Ag2BeSiSe4 (space group I-4) was studied in r2SCAN, without spin-orbit coupling, over all directions, where its mean electron mass equals 0.18 m_e. Within r²SCAN, L21 Pd₂TiIn is found to have a volume of 16.4 Å³/atom. Within r2SCAN+rVV10, ordered InTe₀.₇₅Se₀.₂₅ (space group P2/c) is found to have a bulk modulus of 52 GPa. Within r²SCAN, L21 Pd₂HfAl is found to have a volume of 16.3 Å³/atom. A (0 1 0)-oriented surface of RaTiO₃ (radium titanium oxide) (space group Pbcm) was studied in r²SCAN, where its surface energy equals 0.73 J/m2. Within r2SCAN+U, Sr3LaMnCrO8 (space group Amm2) is found to have a largest atomic moment of 2.51 μB, a magnetisation of 0.00 T and a lead of parallel spins over the best other order of -89 meV per magnetic atom. BaThSc₂OsGeN (space group P4/nmm) was studied in r²SCAN, where its energy of formation equals -0.94 eV/atom. NbVAl₂Si₂ (niobium vanadium aluminum silicide) (space group C2) was studied in r²SCAN, where its energy of formation equals -0.37 eV/atom. tetragonal triiron boride (space group I4̄) was studied in r²SCAN, where its calculated band gap equals 0.00 eV. rutile germanium oxide (space group P4₂/mnm) was studied in r2SCAN0, where its net moment equals 0.00 μB/atom. Within the study of doping limits (r2SCAN, against HSE06's band edges), Ba₃Ga₂O₆ (barium gallium oxide) (space group I4/mmm) is found to have a n-type doping limit below the conduction-band bottom of -0.06 eV and a p-type doping limit above the valence-band top of 1.12 eV. Nb₂O₅ (niobia) (space group Pmmn) was studied in HSE06, where its calculated band gap equals 3.70 eV. Experimentally, Nb2O5 (amorphous) has a band gap of 3.4 eV. Within r2SCAN+U, YCuO₂ (yttrium copper oxide) (space group I4/mmm) is found to have a calculated band gap of 1.84 eV. Measurements on YCuO2 (phase not stated) find an optical gap of 3.5 eV. A (1 0 2̄)-oriented surface of MnSn₂O₅ (manganese tin oxide) (space group P1̄) was studied in r²SCAN, where its surface energy equals 1.13 J/m2. Within r²SCAN, pyrite-type PtP2 (space group Pa-3) is found to have an energy of formation of -0.79 eV/atom. Within r²SCAN, Ge₁₀Si₃O₂₆ (space group P4₂/mnm) is found to have an energy of formation of -2.05 eV/atom. K₃NaO (potassium sodium oxide) (space group Pm3̄m) was studied in r²SCAN, where its energy of formation equals -0.57 eV/atom. B on Si's site in BaSnSi5N8 (space group Pmn21) was studied in derived from HSE06, and from the study of a defect (r2SCAN, against HSE06's band edges, with one trapped carrier's self-interaction removed), where its distance of the dopant's acceptor level from the nearer band edge equals 0.72 eV. Ca₅Sn₂As₆ (calcium tin arsenide) (space group Pbam) was studied in HSE06, where its calculated band gap equals 0.80 eV. Within r2SCAN+rVV10, KNa2BiO4 (space group P2/c) is found to have an energy of formation of -1.57 eV/atom. Within r²SCAN, Co₃PtCu₂ intermetallic (space group P3̄m1) (remark: the magnetic order is undecided) is found to have a net moment of 1.00 μB/atom. Within r²SCAN, Ir₁₁Pt₂CdSn₁₂Bi₂ (space group P3̄m1) is found to have a mean surface energy of the equilibrium shape of 0.65 J/m², a share of the equilibrium shape on its main form of face of 61 %, a flatness of the equilibrium shape of 2.8, an elongation of the equilibrium shape of 1, a sphericity of the equilibrium shape of 0.73 and a formation energy of a 5 nm particle of -0.106 eV per atom. Within r²SCAN, ordered Mg₀.₅Zn₀.₅O (space group I4₁/amd) (remark: or more) is found to have a hole mass in the heaviest direction of 50 mₑ. Na2W2O7 (space group Cmc21) was studied in r²SCAN, where its density equals 6.32 g/cm³, its energy above competing phases equals 9 meV/atom and its cohesive energy equals 5.78 eV/atom.